Computed values

## Au$_{3}$K$_{2}$CsSb$_{2}$ (R$\bar{3}$m), Cs-site Rb, 1 of 4 replaced
r2SCAN results
lattice constant a: 6.400 Å
lattice constant c: 21.86 Å
mean distance from the doped site to its 18 nearest neighbours: 4.093 Å
change in volume per atom: -0.795 %